| Formula | Case | Theory | Remark | Energy barrier measured from the isolated adsorbed reactants [eV] |
|---|---|---|---|---|
| reaction Ru(cymene)(chd)* + O* → Ru(chd)* + cyclo[C(CH(CH3)2)CHCHC(CH3)(O)CHCH]* on Ru(10-15) | chd: 1,3-cyclohexadiene, cymene: p-cymene | RPBE//rev-vdW-DF2 | the barrier may be far too high, as the path may not begin at the reactant's lowest pose | 3.20 |